DFT results

ωB97M-V//r2SCAN+rVV10 gives W(NtBu)2(NMe2)2 adsorbed on α-cristobalite SiO2(101) with 4.9 Si-CH3 per nm² (intact molecule, surface coverage 0.61 nm^-2) (remark: not checked against measurements) an adsorption energy E_ads (negative = exothermic) of -0.71 eV.
HSE06 (relaxed in HSE06) gives a hole-induced peroxide defect (self-trapped holes, net charge +2) in amorphous In-Ga-Zn oxide of atomic ratio In:Ga:Zn = 10:1:1 (within a few angstroms of a valence-band-edge oxygen atom, originally with one zinc neighbor at 2.08 Å and indium neighbors at 2.10, 2.11 and 2.21 Å) (remark: a learned potential made the glass; not checked against measurements, and a related check on crystals missed; one site in one model) a U_eff of -1.00 eV.
r²SCAN gives a Ga atom (bonded to 5 O; 2.97 Å from the defect) at an O vacancy (charge 0; the missing O was bonded to 3 Ga; nearest metals Ga at 1.4 Å, Ga at 1.6 Å, Ga at 2.1 Å, Ga at 3.0 Å and Ga at 3.4 Å) in amorphous Ga2O3 (remark: not checked against measurements; a learned potential made the glass; with the core hole its sign may differ) an initial-state Ga 1s core-level binding energy shift relative to the Ga average in the defect-free film of 0.07 eV and a Ga 1s binding energy shift in the initial-state approximation, relative to the same atom without the defect of 0.09 eV.
ωB97M(2) with measured sublimation enthalpies and rev-vdW-DF2's formation energy of the solid gives the gas-to-solid reaction forming one MoSi2(s) from MoF5(g) and 13/2 SiHCl3(g), with 13/4 SiCl4(g), 5/4 SiF4(g) and 13/2 HCl(g) as by-products (remark: the same calculation in ωB97M-V missed its lab check) a reaction enthalpy ΔH at T = 298 K of -3.57 eV.
DD-PBE0 on HSE06 geometries gives Pt on Si's site in beta-Si3N4 (P63/m) (charge -1, spin 1/2, about C1 symmetry, nucleus: N with 2 Si at 1.66 to 1.67 Å and 1 Pt at 1.97 Å, 1.97 Å from the atom with the most spin) a ¹⁴N Fermi contact hyperfine constant of 3.93 MHz, a ¹⁴N anisotropic hyperfine constant b (A∥ = a + 2b) of 2.98 MHz, a ¹⁴N nuclear quadrupole coupling constant of -2.05 MHz and a Voronoi spin population of the atom of 0.053 electrons.
RPBE//rev-vdW-DF2 predicts that the elementary step *Ti(NH2)F2 → *Ti(HF)(NH)F on the N/Ti-terminated (100) surface of TiN (remark: this method puts whole depositions too far uphill) has a Δ_rE for separately adsorbed species of 2.04 eV.
HSE06 on r2SCAN geometries gives an O atom (bonded to 2 In and 1 Zn; 3.20 Å from the defect) at an O vacancy holding one H (charge -1; as H on metal; the missing O was bonded to 2 In and 1 Ga; nearest metals Ga at 1.9 Å, In at 2.0 Å, In at 3.1 Å, Zn at 3.1 Å and In at 3.8 Å) in InGaZnO4 (amorphous, low density, 4.75 g/cm³) (remark: such values missed their lab check; a learned potential made the glass; it may ionize in a larger cell; metals trap two of the electrons, and in HSE06 such forms are almost never as stable as charge +1; the sign means little, as η is near 1) a NQCC C_Q for ¹⁷O of 3.81 MHz.
HSE06 + Boltzmann transport with a constant mean free path gives YRu2P2 (I4/mmm) (r2SCAN structure) (remark: the same calculation in r2SCAN missed its lab check) an ordinary Hall effect (OHE) coefficient in a weak a-axis magnetic field at 295 K (negative for electrons) of 4.35 ×10⁻¹⁰ m³/C, an initial slope dρ_H/dB of the ordinary Hall resistivity at 295 K for B ∥ c (negative if electron-like) of 0.483 ×10⁻¹⁰ m³/C and an orientationally averaged weak-field ordinary Hall coefficient at 295 K of 3.06 ×10⁻¹⁰ m³/C.
ωB97M-V//ωB97X-D3(BJ) gives dissociative electron ionisation of isolated SnH2(NH2)2 (products: SnH2(NH2), NH2⁺, 2 e⁻) (remark: not checked against measurements) a thermochemical threshold E_th(0 K) of 14.23 eV.
r2SCAN+rVV10//rev-vdW-DF2 gives the formation of Br* and Si* from SiBr* on Si-terminated TiSi2(111) (Strukturbericht C54) (remark: not checked against measurements; the surface itself rearranges) a Δ_rE for separately adsorbed species of -0.11 eV.
rev-vdW-DF2 on r2SCAN+rVV10 geometries predicts that the reaction Si-O + H2 → Si-H + H-O of one molecule with one Si-O bond in amorphous SiO2 (OH/Si = 1/6, modeled as Si36O75H6) (for the bond with the lowest-lying transition state identified) (remark: barely checked against measurements; the glass is a bond-switching model; probably about 0.2 eV too low, to judge by coupled cluster on molecules) has a transition-state energy above the molecule's lowest state beside the bond of 2.16 eV.
PBEsol on r2SCAN geometries gives dissolved Co in TaSi2 (P6222) (rich limits from the elemental reference phases or the onset of spontaneous vacancy formation, neglecting secondary compound phases) (remark: not checked against measurements) an activation energy for interstitial diffusion at equilibrium under Ta-rich conditions, referenced to the most stable site of 3.56 eV and an activation energy for interstitial diffusion at equilibrium under Si-rich conditions, referenced to the most stable site of 3.60 eV.